DFT results

non-crystalline InGaZnO4, Zn atom (bonded to 4 O at 1.94 to 2.07 Å), defect-free, melt-quenched sample 6 by HSE06 on r2SCAN geometries (remark: such values missed their lab check; a learned potential made the glass) => C_Q (e²qQ/h) of ⁶⁷Zn 39.9 MHz